Calculated properties

transition-state theory on optB88-vdW//r2SCAN+rVV10 predicts that the reaction O-[C4H12NSi]* + Hf(OtBu)4 → O-Hf(OtBu)3* + [C4H12NSi]OtBu (Hf(OtBu)4 = tetrakis(tert-butoxo)hafnium) at a full inhibitor layer of bis(dimethylamino)dimethylsilane (bound by SiMe2(NMe2)2 + H* → SiC4H12N* + C2H7N; 2.1 per nm²), less one molecule per cell, on amorphous SiO₂ surface with an OH density of 4.1 nm⁻² (1.45 nm² cell, gas at 10 Pa) (remark: not checked against measurements; crowded by its periodic images; from a constrained structure, not a true saddle; one patch of a glass that a learned potential made; the reference layer relaxed to a lower form; the slab has a lower form; with estimated vibrations) has a decadic logarithm of the rate coefficient in s⁻¹ for reaction out of the adsorbed state at 250 °C of -7.2.